## InP (F4̄3m, cubic), ordered alloy with cadmium at a site fraction x = 1/8 on the indium sublattice, neutral In₇CdP₈ supercell, space group F4̄3m, (111)[112̄] shear, all other stress components relaxed
r2SCAN meta-GGA results
strain normal to the shear plane at 42% shear strain: -2.9 %
strain normal to the shear plane at 45.5% shear strain: -3.2 %

## Ag₃Sn (Pmmn, orthorhombic), D0a with b < c < a, relaxed shear, slip plane (010), shear direction [100]
r2SCAN meta-GGA results
strain normal to the shear plane at 12.1% shear strain: 2.2 %
strain normal to the shear plane at 14% shear strain: 2.9 %
strain normal to the shear plane at 17.5% shear strain: 4.1 %

## Re (P6₃/mmc, hexagonal), sheared along [11̄00] on (0001), cell otherwise free to relax
r2SCAN meta-GGA results
remark: in r2SCAN the structure is unstable, or nearly so, even before it's strained
strain normal to the shear plane at 8.4% shear strain: 0.2 %
strain normal to the shear plane at 8.8% shear strain: 0.2 %
strain normal to the shear plane at 9.2% shear strain: 0.1 %
strain normal to the shear plane at 9.6% shear strain: 0.0 %
strain normal to the shear plane at 10.5% shear strain: -0.1 %

## V2AlC (P63/mmc), MAX-phase structure, in shear on (0001) along [1-100], other stresses relaxed
r2SCAN meta-GGA results
strain normal to the shear plane at 13.1% shear strain: 1.8 %
strain normal to the shear plane at 14% shear strain: 2.0 %